Within r2SCAN+U, MgNiFeO<sub>4</sub> [C2/m] is found to have a formation energy of -1.80 eV atom⁻¹.
Within HSE06+D3, Cu<sub>2</sub>Hg<sub>2</sub>Se<sub>2</sub>IBr [P2<sub>1</sub>] is found to have a formation energy of -0.31 eV atom⁻¹.
LaPdSn [Pnma] was studied in DFT-PBE, where its formation energy equals -0.91 eV atom⁻¹.
Within DFT (r2SCAN), V3CrSi8 [C222] (no spin) is found to have a formation energy of -0.37 eV atom⁻¹.